Task: estimate the GGA-PBE result for the (010) surface of Ga3InN4 in Cm (8.3 Å film).
Answer: surface energy σ 1.39 J m-2

Q: What does GGA-PBE give for the (11-20) surface of AlCu in R-3m (8.3 Å film)?
A: The avg. NN distance r$_{NN}$ is 2.573 Å, the slab thickness between the outermost nuclei is 7.113 Å and the minimum distance between any two atoms is 2.494 Å.

Q: What does GGA-PBE give for hexagonal gadolinium(III) chloride (0001) (thickness t = 4.1 Å)?
A: The highest spin moment of any atom is 6.773 μB.

Task: estimate the LAK result for the neutral point defect $\mathrm{Va_{In}}$ (next to 1 N) in In$_{2}$NP in R3m (28-atom supercell).
Answer: average DOS within approximately ±0.4 eV of the Fermi level 0.105 states/eV per atom

Task: estimate the RPBE result for Al$_{2}$PAs in R3m.
Answer: electron band mass 0.33 m0

Task: estimate the GGA-PBE result for SiNb$_{2}$N$_{3}$ (10$\bar{1}$0) in P$\bar{3}$m1 (thickness t = 7.4 Å).
Answer: vacuum work function 3.81 eV

Task: estimate the WC result for MnP-type platinum silicide (001) (thickness t = 12.0 Å).
Answer: calculated band gap 0.00 eV
Experimentally, bulk PtSi (B31, Pnma) has a band gap of 0 eV (a metal, no gap).

Q: What does GFN1-xTB (tight binding) give for Si$_{7}$Ge in P$\bar{4}$3m?
A: The bulk modulus is 82 GPa.

Q: What does PET-MAD-S 1.6+D3(BJ) (machine-learned potential) give for CdMgF$_{4}$ in Cmmm?
A: The average volume per atom is 12.9 Å^3/atom.

Q: What does LDA give for the neutral point defect $\mathrm{Va_{N}}$ (site 1 of 3) in Mo$_{3}$NbCN$_{3}$ in P3m1 (32-atom simulation cell, with respect to the elemental phases) (remark: doubtful: it includes the strain energy of another functional's geometry)?
A: The formation enthalpy is 2.83 eV.

Q: What does PBE+D3(BJ) give for AlIn$_{3}$Se$_{4}$ in P3m1?
A: The orientationally averaged effective hole mass (harmonic average) is 0.213 m0.

Task: estimate the GGA-PBE result for a free-standing 2D crystal of SnPbO$_{2}$ (remark: doubtful).
Answer: E$_{vac}$ − E$_{VBM}$ 4.23 eV